Calculated properties

Within PBE+U, Sr3VO5 (space group I4/mcm, No. 140) is found to have a net spin moment of 0.00 Bohr magnetons per atom.